Simulation summary

With DFT-HSE06, we obtain for YScTa2O8 [P2, monoclinic] (remark: doubtful: it includes the strain energy of another functional's geometry) an E_mix (ref. YTaO4 and ScTaO4, both P2/c) of 17.11 meV per atom.